Simulation summary

When a near-interface H interstitial at Al2O3 on In0.5Ga0.5As(110) (8.0 Å into the In0.5Ga0.5As from interface 2, the lower (110) face of In0.5Ga0.5As against Al2O3, bonded to 1 As at charge +1, bonded to 1 Ga at charge -1) is calculated with HSE06 hybrid DFT (remark: one site in one model; one charge is only metastable; its depth differs with its charge; this method missed its lab check), the +1/-1 CTL referenced to the VBM of amorphous Al2O3 is 4.03 eV and the E_C − E_t (+1/-1, a-Al2O3) is 1.41 eV.
We ran HSE06 hybrid DFT on an O vacancy with added H and F near the interface of amorphous Al2O3 on amorphous SiO2 (1.2 Å deep in a-Al2O3, measured from interface 1) (remark: one site in one model; includes a wider rearrangement of the stack; this method missed its lab check) and found that its +2/0 CTL referenced to the VBM of amorphous Al2O3 is 2.59 eV.
When interstitial silver near the interface between amorphous Al2O3 and the underlying amorphous InGa3Zn2O8 (on the amorphous InGa3Zn2O8 side of interface 2 at 1.5 Å, 4 O neighbours in the +3 state and 3 O + 1 Zn in the +1 state) is calculated with HSE06 hybrid DFT (remark: one site in one model; the glass itself may hold the carrier; includes a wider rearrangement of the stack; the defect moves or rebonds away from this site; not converged with the cell's size), the +2/+1 CTL referenced to the VBM of amorphous Al2O3 is 0.42 eV and the E_C − E_t (+2/+1, a-Al2O3) is 5.02 eV.